DFT (LDA) predicts that MgNbRuIr in F-43m, cubic has a formation energy of -0.42 eV/atom.
hybrid DFT (HSE06) predicts that W2CSi in Pmc21, orthorhombic has a formation energy of 0.22 eV/atom.
r²SCANh gives Al2NP in P3m1, trigonal ((0001)-plane biaxial strain: +1%, cell clamped out of plane) a calculated band gap of 0.81 eV.
PET-OMat-S (machine-learned potential) gives Ti2AgZn in I4/mmm an elastic constant C44 of 71.95 GPa, a Poisson's ratio (Hill average) of 0.349, a longitudinal speed of sound in a polycrystal of 4.586 km/s, a transverse speed of sound in a polycrystal of 2.207 km/s and an elastic Debye temperature of 290.0 K.